Simulation summary

At the r2SCAN ΔSCF on r2SCAN+rVV10 geometries level, a C atom (bonded to H and 2 C; one of 3 alike) of intact adsorbed pyridine on non-crystalline Si₃N₄ functionalized with NH₂ at 4.3 groups/nm² and NH at 4.3 groups/nm² (coverage 0.86 per nm²) (remark: not checked against measurements; one small patch, and a learned potential made the glass; the surface is metastable, as it has a lower form; less sure, as electrons probably drifted into a level that the hole pulls down) shows a core-level C 1s binding-energy shift (relative to C bonded to H and 2 C in gaseous pyridine, 1.39 and 1.39 Å from its heavy neighbours) of -1.00 eV and a final-state (screening) part of the C 1s shift (relative to C bonded to H and 2 C in gaseous pyridine, 1.39 and 1.39 Å from its heavy neighbours) of -1.42 eV.

According to ωB97X-D3(BJ), the product complex of the gas-phase ligand exchange WF6 + Al(N(CH3)2)3 → W(N(CH3)2)F5 + Al(N(CH3)2)2F (singlet) has an aluminum–fluorine distance for the bond that the reaction forms of 1.79 Å and a bond order (Mayer) of the Al–F bond formed on going from reactants to products of 0.62.

According to PBEsol (partly with r2SCAN force constants) + T-matrix and Boltzmann transport, a Ti-on-Ga substitution in hexagonal GaN (charge +1, no free-carrier scattering, 1e20 defects/cm³, averaged over directions) (remark: the same calculation in r2SCAN missed its lab check on dopants that give free carriers; from a small supercell, whose images affect the defect strongly) has a lattice thermal conductivity at room temperature with defect scattering from the mass difference only of 192 W/(m K).

At the ωB97M-V//ωB97X-D3(BJ) level, the gas-phase ion-pair dissociation e⁻ + ZnCl(NC₄H₈) → Zn(NC₄H₈)⁺ + Cl⁻ + e⁻ (ligand: pyrrolidino) (remark: not checked against measurements) shows a thermochemical threshold E_th(0 K) of 8.05 eV.

At the PW6B95-D3(BJ)//ωB97X-D3(BJ) level, the gas-phase reaction Ru(tmm)(CO)2 + Si(CH3)(OSiH3)3 → Ru(Si(OSiH3)3)(CH3)(tmm)(CO)2 (second reactant: a molecular model of a methyl; surface modeled: a low-k organosilicate; tmm: trimethylenemethane) (remark: not checked against measurements) shows an enthalpy of the singlet transition state relative to the separated reactants at 298 K of 26.2 kJ mol⁻¹.

According to HSE06-D3(BJ)//r2SCAN+rVV10 with a ωB97M-V cluster correction, the reaction GeCl4(g) → GeCl3* + Cl* (dissociative adsorption) at two bonded surface atoms (bare Si and bare Si) on otherwise H-passivated Si(110) surface (1.25 nm² cell) (remark: r2SCAN+rVV10 missed its lab check on barriers) has an energy barrier measured from the adsorbed state of 0.18 eV, a ΔE_TS with reactants at infinite separation as reference of -0.33 eV, a reverse barrier of 2.78 eV and a maximum uphill energy along the reaction pathway, from any state to any later one of 0.18 eV.

According to PBE0-D3(BJ), the gas-phase reaction SbH2F → SbH + HF (remark: not checked against measurements) has a 298 K reaction enthalpy of 116.0 kJ mol⁻¹ and a ΔrS(298 K, 1 bar) of 118 J/(mol K).

According to detailed balance with unit sticking on rev-vdW-DF2, EtCpH adsorbed on Si-terminated IrSi(011) (axes b < a < c) (EtCpH: 1-ethylcyclopentadiene) (remark: this method missed its lab check on binding energies) has a log10 of the desorption rate constant in s⁻¹ at 200 °C of -1.3, a log10 of the desorption rate constant in s⁻¹ at 300 °C of 2.3 and a log10 of the desorption rate constant in s⁻¹ at 400 °C of 4.7.

According to HSE06+D3(BJ)//r2SCAN+rVV10, the Rh_6 cluster on α-cristobalite SiO₂(101) with 4.9 Si-CH₃ groups per nm² (lowest form found, unreacted with the surface) (remark: the same calculation in r2SCAN+rVV10 missed its lab check; an atom lies within the surface; rests on an intact structure that is metastable against reacting with the surface) has an energy gain per atom on clustering of isolated adatoms (positive if clustering is favourable) of 1.27 eV.

At the transition-state theory on r2SCAN+rVV10 level, benzenethiol adsorbed on clean Mo(110) surface (1.12 nm² cell, gas at 10 Pa) shows a log10 of the equilibrium site occupancy (fraction of sites) by the intact molecule at 250 °C, neglecting reactions of 0.0.

At the transition-state theory on optB88-vdW//r2SCAN+rVV10 level, the reaction HfCl4 → HfCl3* + Cl* at a full inhibitor layer of butylphosphonic acid (bound by BuPO3H2 → PC4H10O3* + H*; 3.8 per nm²), less one molecule per cell, on bare C54-TiSi2(001) (1.57 nm² cell, gas at 10 Pa) (remark: not checked against measurements; an unconfirmed saddle; other bonds change too; the slab has a lower form; with estimated vibrations) shows an E_a(from adsorbed state, 250 °C) in the Arrhenius rate law of 0.43 eV, a log10 of the first-order rate constant for reaction of the adsorbed species, in s⁻¹, at 250 °C of 9.0, a log10 of the rate constant of the reverse reaction in s⁻¹ at 250 °C of 12.3 and a log10 of the site-normalized forward reaction rate in s⁻¹ at 250 °C, treating the reaction as irreversible of 4.1.

At the RPBE//rev-vdW-DF2 level, SiBrI adsorbed on Si-terminated Mo5Si3(110) (remark: the same calculation in rev-vdW-DF2 missed its lab check) shows an E_f (vs. HBr(g), SiH₄(g), HI(g), H₂(g)) of -1.90 eV.

At the r2SCAN with spin–orbit coupling level, orthorhombic NaBa₂O (Cmme, #67) (r2SCAN structure, axes a < c < b) (remark: without dispersion, so weakly bound layers or chains may lie too far apart) shows a G/A (ballistic) across (111) of 0.188 ×10¹⁵ S/m².

According to optB88-vdW//rev-vdW-DF2, the surface dissociation step SiClCH₂CHCH₂* + * → SiCH₂CHCH₂* + Cl* on Co/Si-terminated CoSi(100) (remark: not checked against measurements) has a reaction energy with each species adsorbed separately of 0.29 eV.

At the ωB97M-V/SMD//B3LYP-D4 level, the first reaction intermediate formed when the HF₂⁻ ion cleaves the Y-O bond of Y(OH)F(H₂O)-OY(OH)₂(H₂O) (a model cluster for Y₂O₃) in aqueous solution (3 further explicit waters, etchant at 1 mol/L, a path on which the metal first binds the new group; at this point: with the bond whole and a new group other than water on the metal) shows a WBI of the Y–O bond to the leaving group of 0.41, a q_IAO(central Y) of 1.44 e and an IAO atomic charge on the departing O atom of -0.85 e.

At the r2SCAN ΔSCF on r2SCAN+rVV10 geometries level, a C atom (bonded to 2 H and 2 C) of intact adsorbed EtCOOH on amorphous HfO2 with 6.7 OH per nm² (coverage 0.84 per nm²) (remark: its lab check passed, but had no case like this; one small patch, and a learned potential made the glass) shows a C 1s binding energy (referenced to the vacuum level of the adsorbate-free surface, calibrated to one measured line) of 290.56 eV.

According to PBEsol (partly with r2SCAN force constants) + T-matrix and Boltzmann transport, Fe on In's site in zinc-blende InAs (F-43m) (neutral, 5 unpaired electrons, 1e20 defects/cm³) (remark: the same calculation in r2SCAN missed its lab check; leaves out scattering by the defect's spin or reorientation; the host's gap nearly or wholly closes in this functional) has an avg. phonon-defect relaxation rate 1/τ_def (f = 0.5 THz) of 0.093 ns⁻¹, an avg. phonon-defect relaxation rate 1/τ_def (f = 1 THz) of 3.2 ns⁻¹, an avg. phonon-defect relaxation rate 1/τ_def (f = 1.5 THz) of 37 ns⁻¹ and an avg. phonon-defect relaxation rate 1/τ_def (f = 2 THz) of 52 ns⁻¹.

According to LC-ωPBE-D3(BJ)/SMD//B3LYP-D4, the aqueous cleavage of the Si-O bond of SiF-O at a corner of the cage Si4O6, whose other corners bear H (a cluster model of SiO2) by F⁻ (3 further explicit waters, etchant at 1 mol/L, associative path) (remark: this method missed its lab check) has a ΔG_RC relative to isolated reactants (T = 25 °C) of 44.4 kJ mol⁻¹, a Gibbs energy of the addition intermediate at 25 °C measured from the isolated reactants of -11.5 kJ mol⁻¹, a free energy of the second transition state (Si–O bond breaking) relative to the isolated reactants at 25 °C of 8.0 kJ mol⁻¹ and a Gibbs free energy of the product complex relative to the separated reactants at 25 °C of -71.6 kJ mol⁻¹.

According to LAK on r2SCAN geometries, an H on metal at an O vacancy holding two H (charge +2) in amorphous InGaZnO₄ cooled from the melt at 3 K/ps (remark: such values missed their lab check, which had only other elements; a learned potential made the glass; some sites include a lasting rearrangement of the glass) has a magnitude of the ²H NQCC C_Q, 7-site average of 0.065 MHz, an unsigned quadrupolar coupling C_Q of the ²H nucleus, lowest value among 7 sites of 0.052 MHz, a magnitude of the ²H NQCC C_Q, highest of 7 sites of 0.081 MHz and a ²H C_Q magnitude std. dev. (1σ, 7 sites) of 0.012 MHz.

At the DFT-r2SCAN level, an O vacancy holding two H (charge +1; as one H on metal and a hydroxyl; the missing O was bonded to 3 Ga; nearest metals Ga at 1.9 Å, Ga at 1.9 Å, Ga at 2.5 Å, Ga at 3.3 Å and Ga at 3.5 Å) in Ga₂O₃ in the amorphous phase (remark: not checked against measurements; a learned potential made the glass; this form is never the stable one in HSE06) shows a second-moment width √M_2 of the full In, Ga and H ESR hyperfine envelope of 152.0 mT, a root-mean-square width of the entire electron spin resonance spectrum arising from indium, gallium and hydrogen hyperfine interactions (neglecting the nucleus that broadens it most) of 9.4 mT and a participation ratio (PR) of the spin density as a fraction of a roughly 180-atom cell of 0.023.

At the ωB97M-V//ωB97X-D3(BJ) level, the gas-phase dissociation CoCl(CO)⁺ → CoCl⁺ + CO (remark: not checked against measurements) shows an energy change on dissociation at 0 K of 1.55 eV.

At the r2SCAN+rVV10 level, a substrate-free Hf₀.₅Zr₀.₅O₂ film with a thickness of 8 cation layers, cut parallel to the (101) plane of the polar Pca21 crystal (polar axis c, Hf and Zr in alternate planes, with 1 × (F⁻ added on the positive face and H⁺ added on the negative face) per 37 Å² cell) (remark: not checked against measurements) shows a mean bond length in cation plane 1 from the P+ surface of 2.065 Å, a mean bond length in cation plane 2 from the P+ surface of 2.161 Å, a mean bond length in cation plane 3 from the P+ surface of 2.152 Å, a mean bond length in cation plane 4 from the P+ surface of 2.142 Å, a mean bond length in cation plane 5 from the P+ surface of 2.141 Å and a mean bond length in cation plane 6 from the P+ surface of 2.139 Å.

According to RPBE on r2SCAN geometries, Sb at an Ti site in a-Ti₄₂C₁₇N₄₁ (mean over sites) (remark: not checked against measurements; a learned potential made the glass; other atoms move most in some hops; sites were chosen for an easy hop of the host's atom) has a migration energy for exchange with a neighbouring Ti vacancy of 0.86 eV.

At the scalar-relativistic PBE0 level, a free pair of neutral iron and lead atoms (lowest electronic state found, classical scattering by the repulsive part of the potential, by centre-of-mass energy) (remark: not checked against measurements) shows a momentum-transfer cross section at 100 eV of 4.82 Å², a momentum-transfer cross section at 300 eV of 3.02 Å², a momentum-transfer cross section at 1000 eV of 1.66 Å² and a momentum-transfer cross section at 3000 eV of 0.918 Å².